{"formula": "hydroxylated hexagonal La2O3(0001) slab with a surface OH concentration of 10.0 nm⁻²", "case": "reaction [C6H6N]* + MoCl5 → Cl* + [C6H6N]MoCl4 at a full inhibitor layer of aniline (bound by aniline + OH* → C6H6N* + H2O; 3.3 per nm²), 1.20 nm² surface unit cell, gas-phase pressure of 10 Pa", "xc": "transition-state theory on r2SCAN+rVV10", "remark": "not checked against measurements; from a constrained structure, not a true saddle; the constraint may raise the top; the slab has a lower form; the surface has many forms, and lower ones may exist; with estimated vibrations", "lg of the reactive collision probability at the surface at 400 °C": -0.9}
{"formula": "amorphous SiO2 with 4.1 OH per nm²", "case": "reaction O-H* + Ru(acac)3 → O-Ru(acac)2* + Hacac (Ru(acac)3 = tris(acetylacetonato)ruthenium) at a full inhibitor layer of acetic acid (bound by AcOH + OH* → C2H3O2* + H2O; 3.4 per nm²), less one molecule per cell,, 1.45 nm² cell, gas at 10 Pa", "xc": "transition-state theory on r2SCAN+rVV10", "remark": "not checked against measurements; from a constrained structure, not a true saddle; one patch of a glass that a learned potential made; the slab has a lower form; the top may be a constrained point on the way into the layer; with estimated vibrations", "lg of the reactive collision probability at the surface at 250 °C": -14.1}
{"formula": "wurtzite CoO(0001) with 5.7 bridging OH per nm² (a model of cobalt's native oxide)", "case": "reaction MoO2Cl2 → MoO2Cl* + Cl* at a full inhibitor layer of aniline (bound by aniline + OH* → C6H6N* + H2O; 3.6 per nm²), less one molecule per cell,, 1.40 nm² cell, gas at 10 Pa", "xc": "transition-state theory on HSE06-D3(BJ)//r2SCAN+rVV10", "remark": "not checked against measurements; from a constrained structure, not a true saddle; the constraint may raise the top; with estimated vibrations", "lg of the reactive collision probability at the surface at 400 °C": 0.0}
{"formula": "NiSi(010) without adsorbates, in the Pnma convention that takes b as the shortest axis", "case": "reaction Hf(NMe2)4 → C8H23HfN4* + H* (by C-H scission; Hf(NMe2)4 = tetrakis(dimethylamido)hafnium) at a full inhibitor layer of butanethiol (bound by BuSH → C4H9S* + H*; 4.4 per nm²), 1.13 nm² surface unit cell, gas-phase pressure of 10 Pa", "xc": "transition-state theory on rev-vdW-DF2//r2SCAN+rVV10", "remark": "not checked against measurements; the slab has a lower form; with estimated vibrations", "lg of the reactive collision probability at the surface at 250 °C": -32.1}
{"formula": "clean NiAl(110) surface", "case": "reaction [C4H9S]* + MoCl5 → Cl* + [C4H9S]MoCl4 at a full inhibitor layer of butanethiol (bound by BuSH → C4H9S* + ½ H2; 6.5 per nm²), 0.92 nm² surface unit cell, gas-phase pressure of 10 Pa", "xc": "transition-state theory on rev-vdW-DF2//r2SCAN+rVV10", "remark": "not checked against measurements; an inhibitor lifts off the surface, over an unknown barrier; from a constrained structure, not a true saddle; includes a rearrangement of the surface; the top is only an upper limit; the top may be a constrained point on the way into the layer; with estimated vibrations", "lg of the reactive collision probability at the surface at 400 °C": -15.2}
{"formula": "unpassivated a-HfO2 slab without adsorbates", "case": "reaction Mo(PhEt)2 → Mo(PhEt)* + PhEt (Mo(PhEt)2 = bis(ethylbenzene)molybdenum), 1.19 nm² surface unit cell, gas-phase pressure of 10 Pa", "xc": "transition-state theory on rev-vdW-DF2//r2SCAN+rVV10", "remark": "this method missed its lab check on sticking probabilities; a higher saddle may lie on the way; a lower path may exist; an unconfirmed saddle; an upper limit; one patch of a glass that a learned potential made", "lg of the reactive collision probability at the surface at 250 °C": -10.9}
{"formula": "bare Ru(0001)", "case": "reaction RuO4 → RuO3* + O* at a full inhibitor layer of (dimethylamino)dimethyl(octyl)silane (bound by SiMe2(nOct)(NMe2) → SiC12H28N* + ½ H2; 1.9 per nm²), 1.57 nm² cell, gas at 10 Pa", "xc": "transition-state theory on optB88-vdW//r2SCAN+rVV10", "remark": "not checked against measurements; an unconfirmed saddle; with estimated vibrations", "lg of the reactive collision probability at the surface at 250 °C": 0.0}
{"formula": "bare (110) face of tungsten", "case": "reaction Mo(MeCp)(CO)2(NO) → O* + C8H7MoNO2* (Mo(MeCp)(CO)2(NO) = dicarbonyl(methylcyclopentadienyl)(nitrosyl)molybdenum) at a full inhibitor layer of aniline (bound by aniline → C6H6N* + ½ H2; 2.7 per nm²), less one molecule per cell,, 1.48 nm² surface unit cell, gas-phase pressure of 10 Pa", "xc": "transition-state theory on rev-vdW-DF2//r2SCAN+rVV10", "remark": "not checked against measurements; an upper limit; with estimated vibrations", "lg of the reactive collision probability at the surface at 250 °C": 0.0}
{"formula": "bare (111) face of rhodium", "case": "reaction MoO2Cl2 → MoO2Cl* + Cl*, 0.99 nm² surface unit cell, gas-phase pressure of 10 Pa", "xc": "transition-state theory on optB88-vdW//r2SCAN+rVV10", "remark": "r2SCAN+rVV10 missed its lab check on sticking probabilities; an upper limit; its electronic state is in doubt; no saddle was found; r2SCAN+rVV10's magnetism here may be an artefact", "lg of the reactive collision probability at the surface at 250 °C": 0.0}
{"formula": "bare Cu(100)", "case": "reaction [C4H9S]* + MoCl5 → Cl* + [C4H9S]MoCl4 at a full inhibitor layer of butanethiol (bound by BuSH → C4H9S* + ½ H2; 5.9 per nm²), less one molecule per cell,, 1.01 nm² cell, gas at 10 Pa", "xc": "transition-state theory on rev-vdW-DF2//r2SCAN+rVV10", "remark": "not checked against measurements; from a constrained structure, not a true saddle; the reference layer relaxed to a lower form; the top may be a constrained point on the way into the layer; with estimated vibrations", "lg of the reactive collision probability at the surface at 400 °C": 0.0}
{"formula": "TiN(111) with a full monolayer of O at the next-layer N lattice sites and 1/3 ML H bonded to O", "case": "reaction O-H* + Hf(OtBu)4 → O-Hf(OtBu)3* + tBuOH (Hf(OtBu)4 = tetrakis(tert-butoxo)hafnium), 1.62 nm² surface unit cell, gas-phase pressure of 10 Pa", "xc": "transition-state theory on optB88-vdW//r2SCAN+rVV10", "remark": "r2SCAN+rVV10 missed its lab check on sticking probabilities; a lower, reacted state exists; no saddle was found", "lg of the reactive collision probability at the surface at 250 °C": 0.0}
{"formula": "unpassivated a-Al2O3 slab without adsorbates", "case": "reaction Mo(PhEt)2 → Mo(PhEt)* + PhEt (Mo(PhEt)2 = bis(ethylbenzene)molybdenum), 1.11 nm² surface unit cell, gas-phase pressure of 10 Pa", "xc": "transition-state theory on rev-vdW-DF2//r2SCAN+rVV10", "remark": "this method missed its lab check on sticking probabilities; a lower path may exist; from a constrained structure, not a true saddle; one patch of a glass that a learned potential made; with estimated vibrations", "lg of the reactive collision probability at the surface at 250 °C": -6.9}
{"formula": "bare Mo(110)", "case": "reaction WCl5 → WCl* + Cl* + Cl* + Cl* + Cl*, 1.12 nm² cell, gas at 10 Pa", "xc": "transition-state theory on rev-vdW-DF2//r2SCAN+rVV10", "remark": "this method missed its lab check on sticking probabilities; an upper limit; no saddle was found", "lg of the reactive collision probability at the surface at 250 °C": 0.0}
{"formula": "a-TiO2 slab with 4.1 surface OH per nm²", "case": "reaction Mo(C6H6)2 → Mo(C6H6)* + C6H6, 1.46 nm² surface unit cell, gas-phase pressure of 10 Pa", "xc": "transition-state theory on optB88-vdW//r2SCAN+rVV10", "remark": "r2SCAN+rVV10 missed its lab check on sticking probabilities; a lower path may exist; a spin crossing wasn't calculated; a structure isn't fully relaxed; one patch of a glass that a learned potential made; the saddle covers only part of the step; the saddle may be that of another motion", "lg of the reactive collision probability at the surface at 250 °C": -1.4}
{"formula": "disordered RuO2 layer on Ru(0001), with 3.8 OH per nm² (a model of ruthenium's native oxide)", "case": "reaction [C4H9S]* + MoCl5 → Cl* + [C4H9S]MoCl4 at a full inhibitor layer of butanethiol (bound by BuSH + OH* → C4H9S* + H2O; 3.8 per nm²), less one molecule per cell,, 1.57 nm² surface unit cell, gas-phase pressure of 10 Pa", "xc": "transition-state theory on r2SCAN+rVV10", "remark": "not checked against measurements; from a constrained structure, not a true saddle; its electronic state is in doubt; one patch of a glass that a learned potential made; the reference layer relaxed to a lower form; with estimated vibrations", "lg of the reactive collision probability at the surface at 400 °C": -1.0}
{"formula": "Si(110), with one H on each top Si atom", "case": "reaction Si-H* + Hf(NEtMe)4 → Si-Hf(NEtMe)3* + HNEtMe (Hf(NEtMe)4 = tetrakis(ethylmethylamido)hafnium), 1.25 nm² cell, gas at 10 Pa", "xc": "transition-state theory on r2SCAN+rVV10", "remark": "this method missed its lab check on sticking probabilities; a higher saddle may lie on the way", "lg of the reactive collision probability at the surface at 250 °C": -7.6}